formula	space group	theory	result
ZrNbN2	No. 187	PBEsol+DMFT	largest lasting moment of a d shell in the paramagnet 0.048 μB; largest instantaneous moment of a d shell 1.575 μB; mass enhancement of the quasiparticles 1.022
Dy2O2Se	No. 164	SevenNet-l3i5 (machine-learned potential)	formation energy -3.13 eV per atom
Na5PO4Te	No. 129	MACE-MPA-0 (machine-learned potential)	elastic constant C44 19.19 GPa; Poisson's ratio (Hill average) 0.283; longitudinal speed of sound in a polycrystal 4.511 km/s; transverse speed of sound in a polycrystal 2.480 km/s; elastic Debye temperature 307.1 K
MoNbN2	No. 164	DFT-r2SCAN	lattice constant a 2.890 Å; lattice constant c 5.752 Å; density 8.656 g/cm³; mean distance to the nearest neighbour 2.194 Å